{"formula": "CuMg2InW4O16", "sg": "P2/c", "xc": "DFT-HSE06", "average volume per atom [Å³/atom]": 11.4}